First-principles data

Formula  Space group  Case  Method  Average volume per atom [Å3/atom]
ZrTiTa2V4Ge4  Pmm2  1 + 1 superlattice  r2SCAN meta-GGA  15.5
Pd3Pt3Cu4  P2/m  1 + 1 superlattice  DFT (PBEsol)  13.6
Y2ScGaC  P4/mmm  -  PET-OMAD-S (machine-learned potential)  20.6
TaNi3AlGa  Pmmm  2 + 2 superlattice  r2SCAN meta-GGA  12.5